## atomic N on the Si-terminated C49-TiSi2(021) surface, axes a < c < b, the most weakly bound atom of an adsorbed layer of 9.8 N atoms/nm² (8 per cell), with the others left on the surface, most stable site
rev-vdW-DF2 results
remark: the real surface would probably be partly covered by its own adatoms; the layer reconstructs the surface, and other reconstructions may be lower; metastable, as a structure with one of the layer's atoms under the surface lies lower
perpendicular height of nitrogen measured from the outermost atoms of the clean surface: 0.10 angstrom
shortest d(N–Si): 1.75 angstrom
shortest d(N–Ti): 1.89 angstrom
nearest-neighbor N–N distance between this atom and the rest of the layer: 2.63 angstrom
Bader charge of the nitrogen atom: -1.63 e

## α-cristobalite SiO2(101) surface with 4.9 single silanol groups per nm², band of the Hf-Cl stretch of Cl bonded to Hf (the lower in wavenumber of 2 such; one mode per cell) at the reacting site after the step O-HfCl3* + N2H4 → O-HfCl2(NHNH2)* + HCl (earlier: HfCl4 binds at O-H and loses Cl as HCl), 1.6 nm² cell
PBEsol results
remark: not checked against measurements; another conformer than in r2SCAN+rVV10; the product may have lower forms; less sure, as it couples to atoms that were held; rough, from few k-points
IR intensity per cell summed over both in-plane directions: 210 km/mol

## gaseous MgCp(iPr), name: (cyclopentadienyl)(isopropyl)magnesium
ωB97M-V without VV10//ωB97X-D3(BJ) results
molecular dipole moment: 0.98 D

## product complex of the gas-phase abstraction V(N(CH3)2)4 + OH → V(CH3NCH2)(N(CH3)2)3 + H2O, triplet
ωB97M-V//ωB97X-D3(BJ) results
remark: not checked against measurements
ΔH_298 with respect to the isolated reactants: -196.8 kJ/mol

## wurtzite AlN (P63mc), Be on Al's site next to Mg on Al's site, charge -1, spin 1/2, about Cs symmetry
PBEsol on HSE06 geometries results
total net spin on aluminum atoms: 0.02 electrons
total net spin on beryllium atoms: 0.00 electrons
total net spin on magnesium atoms: 0.03 electrons
total net spin on nitrogen atoms: 0.95 electrons

## interstitial Ru inside the layer in free-standing monolayer 2H-WS2
dielectric-dependent range-separated hybrid r2SCAN results
remark: the same atoms are lower as another defect; its charges may be different centres; such values missed their lab check
(+/0) charge transition level above the VBM: 0.80 eV
donor ionization energy (+/0): 2.12 eV
defect level ε(+1/0) with respect to the vacuum level: -5.63 eV

## β-Si3N4(0001) with 6.0 NH2 and 6.0 NH per nm², reaction N-H* + N-Si(SiCl3)Cl2* → (N)2Si(SiCl3)Cl* + HCl (later ligand exchange; following N-H* + Si2Cl6 → N-Si(SiCl3)Cl2* + HCl; the grafted Si is bonded to one NH of the surface; SiCl3 = trichlorosilyl), 1.50 nm² cell
ωB97M-V//r2SCAN+rVV10 with a CCSD(T) cluster correction results
remark: r2SCAN+rVV10 missed its lab check on barriers; may be largely strain; other bonds change too; the saddle may be that of another motion
back-reaction barrier (largest minimum-to-saddle climb): 0.78 eV

## ordered Hf0.5Zr0.5O2 (P-1), Ba_Hf defect, an ordered alloy
r2SCAN with HSE06 band edges results
remark: a further charge may be stable
most positive stable charge: 0.00 e
minimum stable charge state: -2 e

## interstitial C near the interface between nitrided SiO2 and the polar faces of 4H-SiC, 0.6 Å into the amorphous SiO2 from interface 2, the C face, (000-1), of 4H-SiC against nitrided SiO2, bonded to 1 C + 3 Si at charge +2, bonded to 1 C + 2 Si at charge -4
HSE06 results
remark: one site in one model; one charge is only metastable; includes a wider rearrangement of the stack; its rebonding leaves an atom further out short of a bond; the defect moves or rebonds away from this site; not converged with the cell's size; this method missed its lab check
ε(-1/-3) − E_VBM, 4H-SiC: 3.57 eV
energy of the 4H-SiC CBM above the -1/-3 transition level: -0.44 eV
-1/-3 trap level above the valence band edge of amorphous SiO2: 5.85 eV
E_CBM(a-SiO2) − ε(-1/-3): 1.63 eV
ε(-2/-3) − E_VBM, 4H-SiC: 3.28 eV
energy of the 4H-SiC CBM above the -2/-3 transition level: -0.15 eV

## adsorbate-free Pd(111), surface Pd atom (bonded to H and 9 Pd; level with the adsorbate-free surface's top heavy atom; one of 3 alike) beside the adsorbed product of the step SiH4 → SiH3* + H*, coverage 0.95 per nm²
PBEsol ΔSCF on r2SCAN+rVV10 geometries results
remark: its lab check passed, but had no case like this; the product may have lower forms
Pd 3d5/2 binding energy (referenced to the Fermi level, calibrated to one measured line): 334.97 eV
Pd 3d5/2 core-level shift with respect to the substrate line: -0.11 eV

## monoclinic HfO2 (P21/c), Y_Hf–V_O pair, in its lowest form at each charge
HSE06 results
remark: the supercell may bias an open shell's anisotropy; not checked against measurements
P_min (q = 0), lowest principal value of the elastic dipole tensor P_ij (P > 0 for expansion): 3.7 eV
middle principal value of the elastic dipole tensor P_ij at q = 0 (positive = expands the crystal): 4.5 eV
highest principal component of the elastic dipole tensor, P_max (charge state 0, positive for expansion of the host): 8.1 eV

## diamond-cubic Ge (Fd-3m), Cd on Ge's site, in its lowest form at each charge
DD-r2SCAN results
P_min (q = 0), lowest principal value of the elastic dipole tensor P_ij (P > 0 for expansion): 2.5 eV
middle principal value of the elastic dipole tensor P_ij at q = 0 (positive = expands the crystal): 2.5 eV
highest principal component of the elastic dipole tensor, P_max (charge state 0, positive for expansion of the host): 10.0 eV

## gas-phase dissociative electron attachment e⁻ + MgCpCl → MgCl + Cp⁻
CCSD(T)//ωB97X-D3(BJ) results
remark: not checked against measurements
thermochemical reaction threshold ΔE(0 K): 1.85 eV

## Ni(CH2CHCH2)Cp adsorbed on Ni-terminated δ-Ni2Si(100) (axes b < a < c) precovered with 4.8 I per nm², 1.05 nm² cell
RPBE//rev-vdW-DF2 results
remark: the same calculation in rev-vdW-DF2 missed its lab check on clean surfaces; it binds differently on the clean surface
change in adsorption energy relative to the clean surface (positive = weaker binding): 1.92 eV

## amorphous Ga2O3, O atom (bonded to 3 Ga; 3.16 Å from the defect) at interstitial H (charge -1; as H on metal; nearest metals Ga at 1.6 Å, Ga at 1.8 Å, Ga at 2.8 Å, Ga at 2.8 Å and Ga at 3.0 Å)
HSE06 on r2SCAN geometries results
remark: such values missed their lab check; a learned potential made the glass; usually not the lowest form at this charge; includes a lasting rearrangement of the glass
¹⁷O quadrupolar coupling constant C_Q: 6.12 MHz

## Si3N4 on the polar planes of Al0.25Ga0.75N, N atom (bonded to 2 Si at 1.62 to 1.69 Å with an angle of 117°; 2.4 Å from the defect's centre; 3.9 Å into the amorphous Si3N4 from the interface at the N face (000-1) of Al0.25Ga0.75N) at interstitial H (charge -1; 5.4 Å into the amorphous Si3N4 from the interface at the N face (000-1) of Al0.25Ga0.75N) in a stack
PBEsol ΔSCF on HSE06 geometries results
remark: atoms' shifts narrowly missed their lab check; one small model of the interface; includes a wider rearrangement of the stack; includes this model's interface dipole
E_B(N 1s) − ⟨E_B⟩(N 1s inside defect-free Al0.25Ga0.75N): -2.42 eV
initial-state contribution to the N 1s core-level shift relative to the mean line position inside defect-free Al0.25Ga0.75N: -2.81 eV
N 1s final-state shift vs. the average peak position in the interior of the pristine Al0.25Ga0.75N: 0.39 eV

## adsorbate-free (-111) face of monoclinic-phase ZrO2, band of the rock of CH3 bonded to Si (mixed with the antisymmetric Si-C stretch of CH3 bonded to Si; the lower in wavenumber of 2 such; 2 modes per cell) at the reacting site after the step SiMe3(NMe2) → SiMe3* + NMe2*, 1.3 nm² cell
r2SCAN+rVV10 results
remark: the product may have lower forms
assigned motion's contribution to the vibrational band: 63 %

## Si(100)-(2×1), with one F on each dimer atom, F atom (bonded to Si of the surface; one of 3 alike) of reacted ClF3 (split into Cl (on Si) and 3 × F (on Si)), coverage 0.85 per nm²
HSE06 ΔSCF on r2SCAN+rVV10 geometries results
remark: not checked against measurements; other products may be lower
F 1s BE shift from the 3-atom average of F bonded to Cl in gas-phase ClF3: -0.82 eV

## a-GaZnO (Ga:Zn = 1:2), Zn atom (bonded to 5 O; 3.85 Å from the defect) at an O vacancy holding one H (charge +1; as H on metal; the missing O was bonded to 1 Ga and 3 Zn; nearest metals Zn at 1.7 Å, Zn at 2.3 Å, Zn at 2.5 Å, Zn at 2.6 Å and Ga at 3.3 Å)
r2SCAN results
remark: not checked against measurements; a learned potential made the glass; includes a lasting rearrangement of the glass; without the cell's charged background, about 0.2 eV higher per unit of positive charge; with the core hole its sign may differ
Zn 1s XPS binding energy shift (initial-state approximation) referenced to the mean of all Zn sites in the defect-free film: -0.24 eV
ΔE_B(Zn 1s, initial state) with respect to the same site in the defect-free cell: -0.33 eV

## a-GaZnO (Ga:Zn = 2:1), O atom (bonded to 2 Ga and 1 Zn; to 2 Ga and 2 Zn without the defect; 2.90 Å from the defect) at an O vacancy (charge 0; the missing O was bonded to 3 Ga; nearest metals Ga at 1.6 Å, Ga at 1.7 Å, Zn at 3.4 Å, Zn at 3.4 Å and Ga at 3.5 Å)
r2SCAN results
remark: not checked against measurements; a learned potential made the glass; includes a lasting rearrangement of the glass; with the core hole its sign may differ
O 1s XPS binding energy shift (initial-state approximation) referenced to the mean of all O sites in the defect-free film: -0.06 eV
ΔE_B(O 1s, initial state) with respect to the same site in the defect-free cell: 0.01 eV

## AlH2(iPr-amd) adsorbed on Al-terminated Ni2Al3(10-11), iPr-amd: N,N'-diisopropylacetamidinate
r2SCAN+rVV10//rev-vdW-DF2 results
remark: the same calculation in rev-vdW-DF2 missed its lab check
adsorbate binding energy (negative = attractive): -2.31 eV
formation energy (reference phases: Al(s), CH4(g), NH3(g), H2(g)): 4.86 eV

## Ru (P63/mmc), (0001) cleavage through a layer of substitutional Ga on Ru sites, 3.95 Ga per nm² or 1 per 4 primitive cells of the plane, neutral cell, cut between atomic planes 2.13 Å apart
r2SCAN+rVV10 on r2SCAN geometries results
remark: not checked against measurements; r2SCAN probably overstates the clean faces' magnetism
energy per unit cross-sectional area to cleave into two relaxed surfaces: 5.66 J/m2

## HF2⁻-mediated Si–Ge bond scission in the SiGe model cluster SiF3-Ge(GeH3)3 in water, 3 further explicit waters, etchant at 1 mol/L, associative path
ωB97M-V/SMD//B3LYP-D4 results
remark: this method missed its lab check; rough, as its top isn't a saddle; ωB97M-V's barriers for Ge and SiGe are far above those from measured etch rates
ΔG‡(25 °C, largest rise from reactants or any earlier minimum): 31.1 kJ/mol
per-bond log10 TST rate (rate in s⁻¹) for 1 M etchant at T = 25 °C: 7.3
per-bond log_10(k_TST/L mol⁻¹ s⁻¹) at 25 °C in the dilute limit: 7.3

## a-InGaZnO (In:Ga:Zn = 1:1:2) with one O atom replaced by Cl, at an O site originally bonded to In at 2.04 Å, Zn at 2.07 Å, Zn at 2.10 Å, In at 2.17 Å
HSE06 (relaxed in HSE06) results
remark: a learned potential made the glass; not checked against measurements; one site in one model; includes a lasting rearrangement of the glass
Fermi level, counted upwards from the conduction band minimum, at which the ion takes two electrons and parts into a neutral O vacancy and a distant ion (charge +1): 0.58 eV

## zinc-blende ZnS (F-43m), vacancy of Zn next to a vacancy of Zn, charge -2, atom: S with 3 Zn at 2.25 to 2.28 Å, 2.2 Å from the defect
r2SCAN ΔSCF results
remark: such values missed their lab check, which had only other elements
S 2p binding energy shift with respect to the pristine bulk: -1.68 eV
initial-state contribution to the S 2p core-level shift relative to the perfect crystal: -1.72 eV
core-hole screening component of the sulfur 2p XPS chemical shift vs. the defect-free crystal: 0.04 eV

## Co (P63/mmc), helium interstitial migration, ferromagnetic, in the fastest direction, along [001], under 1 bar of He, as if the solution stayed dilute and no compound formed
RPBE + harmonic transition-state theory results
remark: not checked against measurements; rough, as the barrier is comparable to kT
base-10 logarithm of the permeability in atoms per meter per second at 100 °C: -48.6
base-10 logarithm of the permeability in atoms per meter per second at 400 °C: -19.7
base-10 logarithm of the permeability in atoms per meter per second at 800 °C: -6.3

## bimolecular gas-phase exchange SiH(OCH3)3 + AlH3 → SiH2(OCH3)2 + AlH2(CH3O)
CCSD(T)//ωB97X-D3(BJ) results
remark: not checked against measurements; the saddle lies below the separated products
ΔH‡(298 K) relative to separated reactants on the singlet surface: -38.4 kJ/mol

## Mg_i in amorphous W64B20N16, relaxed from the largest voids, mean over sites
RPBE on r2SCAN geometries results
remark: the same calculation in r2SCAN missed its lab check; a learned potential made the glass; a lower path may be missing; the glass settled further at some sites; single hops understate the barrier to diffusion
minimum single-hop barrier: 2.14 eV
solution energy at the easiest hop's saddle against bulk Mg: 3.00 eV

## gaseous S(OtBu)2, name: bis(tert-butoxo)sulfur
G0W0@ωB97X-D3(BJ)//ωB97X-D3(BJ) results
negative of the energy of occupied level 1 relative to vacuum, counted from the highest, degenerate levels grouped: 8.3 eV
negative of the energy of occupied level 2 relative to vacuum, counted from the highest, degenerate levels grouped: 10.4 eV
negative of the energy of occupied level 3 relative to vacuum, counted from the highest, degenerate levels grouped: 10.5 eV
negative of the energy of occupied level 4 relative to vacuum, counted from the highest, degenerate levels grouped: 11.8 eV
negative of the energy of occupied level 5 relative to vacuum, counted from the highest, degenerate levels grouped: 12.6 eV
negative of the energy of occupied level 6 relative to vacuum, counted from the highest, degenerate levels grouped: 13.1 eV

## ordered GeSe0.25S0.75 (P-1), Te_Se defect, an ordered alloy, with the pure elements as reservoirs
HSE06 results
remark: not checked against measurements
formation energy with the Fermi level at midgap: 0.62 eV
most stable charge state with the Fermi level at midgap: 0.00 e
ΔE_f(q = 0) with the Fermi energy at the VBM: 0.62 eV

## Ni (7 0 1) (Fm-3m), unreconstructed, vicinal to (100)
RPBE on rescaled PBEsol geometries results
remark: not checked against measurements
work function Φ: 4.56 eV
expt.: Ni (Fm-3m): work function 5.35 eV

## corundum (Al2O3), La_Al–Y_Al pair, charge +2, spin 1, about C1 symmetry
PBEsol on HSE06 geometries results
total net spin on aluminum atoms: -0.01 electrons
total net spin on lanthanum atoms: 0.06 electrons
total net spin on oxygen atoms: 1.95 electrons
total net spin on yttrium atoms: 0.00 electrons